Computed values

Task: estimate the GGA-PBEsol result for NbAg2Au (I4/mmm, #139).
Answer: c13 161.1 GPa, c33 176.1 GPa, c44 102.6 GPa, Poisson's ratio (Hill) 0.374, longitudinal sound speed in the polycrystalline material 4.276 km s⁻¹ and isotropic aggregate VS 1.917 km s⁻¹

Task: estimate the HISS result for Mg2BiSbO6 (R-3, #148).
Answer: c13 99.75 GPa, c33 287.0 GPa, c44 85.53 GPa, Poisson's ratio (Hill) 0.271, longitudinal sound speed in the polycrystalline material 6.711 km s⁻¹ and isotropic aggregate VS 3.760 km s⁻¹

Q: What does GGA-PBEsol give for InSb2O4Br (P4/mmm, #123)?
A: The c13 is 37.59 GPa, the c33 is 87.57 GPa, the c44 is 25.42 GPa, the Poisson's ratio (Hill) is 0.285, the longitudinal sound speed in the polycrystalline material is 4.522 km s⁻¹ and the isotropic aggregate VS is 2.479 km s⁻¹.

Q: What does GGA-PBEsol give for Ge3SnO6 (R-3)?
A: The c13 is 37.05 GPa, the c33 is 174.9 GPa, the c44 is 64.22 GPa, the Poisson's ratio (Hill) is 0.227, the longitudinal sound speed in the polycrystalline material is 5.924 km s⁻¹ and the isotropic aggregate VS is 3.519 km s⁻¹.

Q: What does HSE12s give for TiIn3 (I4/mmm)?
A: The c13 is 45.47 GPa, the c33 is 141.6 GPa, the c44 is 41.70 GPa, the Poisson's ratio (Hill) is 0.273, the longitudinal sound speed in the polycrystalline material is 4.307 km s⁻¹ and the isotropic aggregate VS is 2.405 km s⁻¹.

Q: What does GGA-PBEsol give for calcium silicon nitride (CaSiN2) (I-42d, #122)?
A: The c13 is 109.7 GPa, the c33 is 133.5 GPa, the c44 is 111.1 GPa, the Poisson's ratio (Hill) is 0.269, the longitudinal sound speed in the polycrystalline material is 8.586 km s⁻¹ and the isotropic aggregate VS is 4.829 km s⁻¹.

Q: What does HISS+SOC give for SrLa2S2F4 (I4/mmm, #139)?
A: The c13 is 65.08 GPa, the c33 is 144.5 GPa, the c44 is 50.29 GPa, the Poisson's ratio (Hill) is 0.275, the longitudinal sound speed in the polycrystalline material is 5.560 km s⁻¹ and the isotropic aggregate VS is 3.098 km s⁻¹.

Task: estimate the HSE result for BaScSe2 (R-3m, #166).
Answer: c13 46.37 GPa, c33 105.2 GPa, c44 50.82 GPa, Poisson's ratio (Hill) 0.250, longitudinal sound speed in the polycrystalline material 4.494 km s⁻¹ and isotropic aggregate VS 2.595 km s⁻¹

Q: What does r²SCAN give for GaB4P4Sb (I-4, #82)?
A: The c13 is 73.42 GPa, the c33 is 261.1 GPa, the c44 is 142.0 GPa, the Poisson's ratio (Hill) is 0.157, the Vickers hardness predicted by an empirical model is 18.09 GPa and the longitudinal sound speed in the polycrystalline material is 8.397 km s⁻¹.

Q: What does GGA-PBEsol give for CsLiHgSe2 (I-4m2, #119)?
A: The c13 is 15.26 GPa, the c33 is 35.07 GPa, the c44 is 13.12 GPa, the Poisson's ratio (Hill) is 0.255, the longitudinal sound speed in the polycrystalline material is 2.713 km s⁻¹ and the isotropic aggregate VS is 1.556 km s⁻¹.

Task: estimate the r²SCAN result for Sr2Ag2CoO2S2 (I4/mmm, #139).
Answer: c13 47.75 GPa, c33 94.37 GPa, c44 36.02 GPa, maximum local spin moment 2.378 μ_B, Poisson's ratio (Hill) 0.275 and longitudinal sound speed in the polycrystalline material 4.818 km s⁻¹

Q: What does GGA-PBEsol give for Ba2MgS3 (P-3m1)?
A: The c13 is 39.27 GPa, the c33 is 88.99 GPa, the c44 is 34.33 GPa, the Poisson's ratio (Hill) is 0.313, the longitudinal sound speed in the polycrystalline material is 4.475 km s⁻¹ and the isotropic aggregate VS is 2.336 km s⁻¹.